Formula & Symmetry & System & Functional & Remark & Result \\
\hline
monoclinic TaAu$_{5}$ & C2/m & biaxially strained by +1.5% in the (001) plane & PBEsol & without LO-TO splitting & highest optical phonon frequency at Γ 157 cm^-1 \\
Y3NO3 & R-3m & - & r²SCAN+rVV10 & - & volume 15.6 Å³ per atom \\
rhombohedral PbGe$_{3}$Si$_{2}$N$_{8}$ & R3m & - & PBEsol & - & polycrystalline shear modulus in the Voigt-Reuss-Hill approximation 132.4 GPa; VRH Young's modulus 332.4 GPa; single-crystal elastic constant C11 444.6 GPa; single-crystal elastic constant C12 142.4 GPa; single-crystal elastic constant C13 99.52 GPa \\
Cs2Rb2OIBr & I4mm & - & PBEsol & doubtful & harmonic average of the effective mass of holes over crystal directions 1.337 m_0 \\